{"compound": "GaIn2Sb3", "space_group": "P3m1, no. 156", "method": "PBE0", "calculated smallest direct gap [eV]": 0.667}